DFT results

Q: What does r2SCAN meta-GGA give for a MIM capacitor stack with an amorphous SiO2 dielectric, Ru(0001) electrodes and 1.1 added O atoms per nm² (interface-1) (remark: one small model of the interface)?
A: The electrode/dielectric interfacial bond density, Ru (electrode) to O (oxide) is 3.2 per nm² and the arithmetic mean of the Ru-O bond lengths linking the electrode to the oxide is 2.11 Å.

Task: estimate the detailed balance with unit sticking on optB88-vdW//rev-vdW-DF2 result for Ir(111) with adsorbed CH3CH2CH3 (remark: the same calculation in rev-vdW-DF2 missed its lab check on binding energies).
Answer: lg(k_des/s⁻¹) at T = 200 °C 10.4, lg(k_des/s⁻¹) at T = 300 °C 11.2 and lg(k_des/s⁻¹) at T = 400 °C 11.7

Task: estimate the rev-vdW-DF2 result for atomic H adsorbed on Al/Ni-terminated NiAl(110) precovered with 4.3 I per nm² (0.94 nm² cell) (remark: this method missed its lab check on clean surfaces).
Answer: E_f [reference species: H2(g)] -0.13 eV and E_ads − E_ads(clean surface), positive if weaker 0.18 eV

Task: estimate the HSE06 on r²SCAN geometries result for an O atom (bonded to 1 In, 1 Ga and 1 Zn; 3.45 Å from the defect) at interstitial H (charge -1; as a hydroxyl; nearest metals In at 2.5 Å, Ga at 2.5 Å, Ga at 2.6 Å, Zn at 2.6 Å and In at 3.1 Å) in amorphous InGaZnO4 with a low mass density of 5.53 g cm⁻³ (remark: such values missed their lab check; a learned potential made the glass; metals trap two of the electrons, and in HSE06 such forms are almost never as stable as charge +1; includes a lasting rearrangement of the glass).
Answer: C_Q(¹⁷O) 4.49 MHz

Q: What does r²SCAN-D4//ωB97X-D3(BJ) give for gaseous GeCl2(PH3) (name: dichloro(phosphine)germanium) (remark: not checked against measurements)?
A: The vertical ionisation energy (VIE) is 9.01 eV, the adiabatic ionisation potential (AIP) is 8.47 eV, the adiabatic electron affinity (optimised anion fragmented but still loosely held together) is 1.27 eV and the VDE (anion optimizes to a loose complex of fragments) is 1.87 eV.

Q: What does transition-state theory on optB88-vdW//r²SCAN+rVV10 give for tetrakis(dimethylamido)hafnium adsorbed on a full inhibitor layer of trimethoxy(propyl)silane (bound by Si(nPr)(OMe)3 + H* → SiC5H13O2* + CH4O; 2.8 per nm²), less one molecule per cell, on a-SiO2 (4.1 OH/nm²) (1.45 nm² supercell) (remark: not checked against measurements; one patch of a glass that a learned potential made; the slab has a lower form; with estimated vibrations)?
A: The Arrhenius activation energy for molecular desorption (250 °C) is 1.13 eV, the log10(k_des/s⁻¹) for molecular desorption at 150 °C is 5.6, the log10(k_des/s⁻¹) for molecular desorption at 250 °C is 8.2 and the log10(k_des/s⁻¹) for molecular desorption at 350 °C is 10.0.

Task: estimate the HSE06 on r²SCAN+rVV10 geometries result for the polar Pca2₁ phase of HfO2 with 6.25 cat.% Al and compensating vacancies on 1.56% of O sites ((001) film, -3% biaxial strain, one Hf30Al2O63 SQS, lowest-barrier unconstrained switching path found, 32 f.u.) (remark: not checked against measurements; the path passes a structure below both polar states).
Answer: transition-state energy for polarization switching, relative to the initial polar state 36.7 meV per formula unit

Q: What does LAK on r²SCAN geometries give for an O atom (bonded to 3 Ga; 2.83 Å from the defect) at an O vacancy holding one H (charge -1; as H on metal; the missing O was bonded to 3 Ga; nearest metals Ga at 1.6 Å, Ga at 1.8 Å, Ga at 2.1 Å, Ga at 3.4 Å and Ga at 3.4 Å) in amorphous Ga-Zn mixed oxide with a molar Ga-to-Zn ratio of 5:1 (remark: such values missed their lab check; a learned potential made the glass; metals trap two of the electrons, and in HSE06 such forms are almost never as stable as charge +1)?
A: The C_Q(¹⁷O) is 4.79 MHz.

Q: What does harmonic transition-state theory on optB88-vdW//rev-vdW-DF2 give for Nb(CH3)3Cl(ads) → Nb(CH3)2Cl(ads) + CH3(ads) on NbSi2(10-12) with Si termination (remark: the same calculation in rev-vdW-DF2 missed its lab check on barriers; the path may rise further; the barrier may be too low, as DFT didn't follow the whole path; only an estimate, as no saddle converged)?
A: The base-10 logarithm of the forward reaction rate constant in s⁻¹ at 200 °C is 12.0, the base-10 logarithm of the forward reaction rate constant in s⁻¹ at 300 °C is 12.1 and the base-10 logarithm of the forward reaction rate constant in s⁻¹ at 400 °C is 12.1.

Task: estimate the r²SCAN+rVV10 result for a single Mo adatom on the Cu(111) surface alloy with 25 at.% Ir in the outermost layer (remark: the added element's arrangement is assumed).
Answer: minimum adatom–Cu distance at the TS of the lowest-barrier hop 2.31 Å, saddle-point height over the outermost atom of the clean surface, lowest-energy hopping path 1.68 Å, Bader charge at the transition state for the most favourable hop 0.61 e and unsigned Hirshfeld spin moment of the adatom in the transition state for the easiest hop 3.38 μ_B

Q: What does HSE06 + Boltzmann transport with a constant relaxation time give for IrSnZr (#190) (r2SCAN-optimized geometry) (remark: the same calculation in r2SCAN missed its lab check on Hall coefficients for a constant mean free path; so anisotropic that a polycrystal's value can lie far from the mean)?
A: The weak-field ordinary Hall coefficient at 295 K with the magnetic field along the a axis is -1.75 ×10⁻¹⁰ m³/C, the ordinary part of the weak-field Hall coefficient at 295 K for H//c (R_H < 0 if electron-like) is -11.6 ×10⁻¹⁰ m³/C and the direction-averaged initial slope dρ_H/dB of the ordinary Hall resistivity at 295 K (negative if electron-like) is -5.02 ×10⁻¹⁰ m³/C.

Task: estimate the RPBE on r²SCAN geometries result for Cu migration by the vacancy mechanism in Ti5Si3 (P63/mcm) (on Ti's site, paired with a vacancy of Ti) (remark: not checked against measurements).
Answer: solute–vacancy binding energy (positive = attractive) 0.11 eV